Calculations on polar orthorhombic (Pca21) ZrO2 (clamped to the polar phase's (111) plane at -3% biaxial strain, in its own lowest orientation) with r2SCAN+rVV10 yield an effective coordination number of Zr of 6.7, a mean bond length of Zr of 2.124 Å, an effective coordination number of O of 3.4 and a mean bond length of O of 2.123 Å.
Calculations on perovskite SrTiO3 with 3 Ti replaced by Zr in a supercell of 8 formula units (one special quasirandom structure, stress-free, space group P1) with r2SCAN+rVV10 (remark: not checked against measurements) yield an effective coordination number of Zr of 6, a largest displacement of Zr from its ideal site of 0.04 Å, a mean bond length of Ti of 1.952 Å, a shortest bond of Ti of 1.863 Å, an effective coordination number of Ti of 5.6 and a largest displacement of Ti from its ideal site of 0.15 Å.
Calculations on the Ruddlesden-Popper phase Sr3Zr2O7 ((001) film at +2% biaxial strain, space group Cmc21) with r2SCAN+rVV10 (remark: not checked against measurements) yield an effective coordination number of Zr of 6, a largest displacement of Zr from its ideal site of 0.09 Å and a largest displacement of O from its ideal site of 0.47 Å.
With r2SCAN+rVV10, we obtain for orthorhombic (oIII, Pca2_1) ZrO2 with 1.56% of its oxygen sites left vacant without charge compensation (Zr32O63 supercell, cell shape and volume relaxed to zero stress) an effective coordination number of Zr of 6.6, a mean bond length of Zr of 2.145 Å, an effective coordination number of O of 3.4 and a mean bond length of O of 2.144 Å.
With r2SCAN+rVV10, we obtain for a rutile TiO2/ZrO2 (101) superlattice (layers alternately 1 and 1 cation planes thick, stress-free, Pc space group) (remark: not checked against measurements) an effective coordination number of Zr of 6, a largest displacement of Zr from its ideal site of 0.02 Å and a largest displacement of O from its ideal site of 0.12 Å.
With r2SCAN+rVV10, we obtain for t-phase HfO2 (P42/nmc) with 50 cation % Zr filled layer by layer into adjacent cation planes stacked along [100] of the polar phase (Hf16Zr16O64 supercell, cell shape and volume relaxed to zero stress) an effective coordination number of Zr of 6.7, a mean bond length of Zr of 2.152 Å, an effective coordination number of Hf of 6.7, a mean bond length of Hf of 2.144 Å, an effective coordination number of O of 3.3 and a mean bond length of O of 2.148 Å.
With r2SCAN+rVV10, we obtain for BaZrO3 perovskite (I4/mcm phase, (001) film, biaxial strain of -1%) (remark: not checked against measurements) an effective coordination number of Zr of 6, a largest displacement of Zr from its ideal site of 0.00 Å and a largest displacement of O from its ideal site of 0.18 Å.
With r2SCAN+rVV10, we obtain for monoclinic (P21/c) HfO2 with Zr on 25% of the cation sites, with the dopants filling adjacent cation planes in turn, normal to the polar phase's a axis (stress-free, Hf24Zr8O64 cell) an effective coordination number of Zr of 6.7, a mean bond length of Zr of 2.139 Å, an effective coordination number of Hf of 6.7, a mean bond length of Hf of 2.127 Å, an effective coordination number of O of 3.4 and a mean bond length of O of 2.131 Å.
With r2SCAN+rVV10, we obtain for antipolar orthorhombic (Pbca) ZrO2 with uncompensated vacancies on 3.12% of the O sites (stress-free, Zr32O62 cell) an effective coordination number of Zr of 6.6, a mean bond length of Zr of 2.146 Å, an effective coordination number of O of 3.4 and a mean bond length of O of 2.144 Å.
Calculations on tetragonal (P42/nmc) ZrO2 with S on 6.25% of the anion sites (Zr32O60S4 supercell, cell shape and volume relaxed to zero stress) with r2SCAN+rVV10 (remark: the tetragonal cell is distorted, and is tetragonal only on average) yield an effective coordination number of Zr of 6.2, a mean bond length of Zr of 2.149 Å, an effective coordination number of O of 3.2, a mean bond length of O of 2.146 Å, an effective coordination number of S of 4.1 and a mean bond length of S of 2.555 Å.